Simulation summary

| formula | method | remark | thermodynamic threshold (T = 0 K) [eV] |
|---|---|---|---|
| gas-phase electron-impact dissociative ionization OsH₂ + e⁻ → H⁺ + OsH + 2e⁻ | ωB97M-V//ωB97X-D3(BJ) | not checked against measurements | 16.17 |